Calculated properties

formula; method; remark; result
MgO(100) [Fm-3m]/Sr4P2O(101) [I4/mmm] stack, coincidence cell 2; r2SCAN+rVV10 with HSE06 band edges; -; "valence offset (film less substrate) -2.82 eV; conduction offset (film less substrate) 1.96 eV"
Rh2Si contact on InP(110); r2SCAN with HSE06 band edges; "this method failed a lab check: a barrier's change between two contacts on one III–V crystal; this method failed a lab check: a barrier's change between two nitrides or other such compounds on Si or Ge"; "electron barrier 0.163 eV; hole barrier 1.17 eV"